{"formula": "BaAuSbSe3", "sg": "P21/m", "case": "(010) surface, 8.1 Å film", "xc": "r2SCAN+SOC", "electron affinity (EA) [eV]": 3.78}
{"formula": "Ga2In3As2Sb3", "sg": "R3m", "case": "(11-20)-oriented surface, slab thickness = 8.8 Å", "xc": "hybrid DFT (HSE06)", "electron affinity (EA) [eV]": 3.70}
{"formula": "Ce2N2Se", "sg": "P-3m1", "case": "(10-11)-oriented surface, slab thickness = 15.1 Å", "xc": "DFT (r2SCAN)", "electron affinity (EA) [eV]": 1.69}
{"formula": "CdCsAs", "sg": "P4/nmm", "case": "(100)-oriented surface, slab thickness = 11.5 Å", "xc": "hybrid DFT (HSE06)", "electron affinity (EA) [eV]": 2.40}
{"formula": "Ca3STe2", "sg": "P63/mmc", "case": "(10-10)-oriented surface, slab thickness = 11.0 Å", "xc": "DFT (r2SCAN)", "remark": "doubtful: the cells may differ in a second way, such as a distortion that only some of them made, so their differences needn't come from the stated change", "electron affinity (EA) [eV]": 3.49}
{"formula": "CoBa2B2O6", "sg": "C2/m", "case": "(100)-oriented surface, slab thickness = 8.3 Å", "xc": "DFT (PBEsol)", "remark": "not the ground state", "electron affinity (EA) [eV]": 2.53}
{"formula": "SiC", "case": "P substituting for Si in a sheet, 6.25% P", "xc": "hybrid DFT (HSE06)", "electron affinity (EA) [eV]": 2.45}
{"formula": "AlBa2LiS4", "sg": "P21/m", "case": "(100)-oriented surface, slab thickness = 13.7 Å", "xc": "r2SCAN+D4", "electron affinity (EA) [eV]": 3.09}
{"formula": "ZrRb2Cl4Br2", "sg": "C2/m", "case": "(010)-oriented surface, slab thickness = 14.5 Å", "xc": "optPBE-vdW", "electron affinity (EA) [eV]": 3.84}
{"formula": "FeLiO3", "sg": "Pnna", "case": "(100)-oriented surface, slab thickness = 7.1 Å", "xc": "DFT (r2SCAN)", "remark": "not the ground state", "electron affinity (EA) [eV]": 6.68}
{"formula": "CdSbO2Cl", "sg": "P21/m", "case": "(110)-oriented surface, slab thickness = 6.6 Å", "xc": "DFT (LDA)", "electron affinity (EA) [eV]": 4.24}
{"formula": "NiBa2N2", "sg": "I4/mmm", "case": "(001)-oriented surface, slab thickness = 18.9 Å", "xc": "DFT (r2SCAN)", "electron affinity (EA) [eV]": 0.84}
{"formula": "Cs2KIrH6", "sg": "Fm-3m", "case": "(110) surface, 12.4 Å film", "xc": "DFT (LDA)", "electron affinity (EA) [eV]": 1.82}
{"formula": "hafnium germanate", "sg": "P-421m", "case": "(100)-oriented surface, slab thickness = 4.6 Å", "xc": "WC", "electron affinity (EA) [eV]": 4.85}
{"formula": "16H polytype of cadmium(II) iodide", "sg": "P63mc", "case": "freestanding sheet, N = 3 layers", "xc": "rVV10", "electron affinity (EA) [eV]": 4.28}
{"formula": "SnGe5", "sg": "P21/m", "case": "(010)-oriented surface, H-passivated thin film, t = 8.2 Å", "xc": "hybrid DFT (HSE06)", "electron affinity (EA) [eV]": 3.26}
{"formula": "ordered In0.5Ga0.5Se", "sg": "Pmm2", "case": "freestanding sheet, N = 2 layers", "xc": "HSE06+D3", "electron affinity (EA) [eV]": 4.03}
{"formula": "Cd3Se2Te", "sg": "Imm2", "case": "(010)-oriented surface, slab thickness = 13.2 Å", "xc": "r2SCAN+SOC", "electron affinity (EA) [eV]": 4.23}
{"formula": "ordered PbS0.5Te0.5", "sg": "R3m", "case": "(11-20)-oriented surface, slab thickness = 12.8 Å", "xc": "HISS", "electron affinity (EA) [eV]": 3.38}
{"formula": "Zn3SSe2", "sg": "I-4m2", "case": "(100)-oriented surface, slab thickness = 5.9 Å", "xc": "DFT (r2SCAN)", "electron affinity (EA) [eV]": 3.45}
{"formula": "CdAg2SiS3Te", "sg": "Cm", "case": "(010)-oriented surface, slab thickness = 7.9 Å", "xc": "TM", "electron affinity (EA) [eV]": 4.09}
{"formula": "BaZnSe2", "sg": "P42/m", "case": "(101) surface, 12.8 Å film", "xc": "DFT (PBEsol)", "electron affinity (EA) [eV]": 3.25}
{"formula": "SnZr4Se10", "case": "freestanding sheet", "xc": "mBEEF", "electron affinity (EA) [eV]": 5.53}
{"formula": "rock salt strontium sulphide", "sg": "Fm-3m", "case": "(001)-oriented surface, slab thickness = 9.0 Å", "xc": "DFT (PBEsol)", "electron affinity (EA) [eV]": 2.11}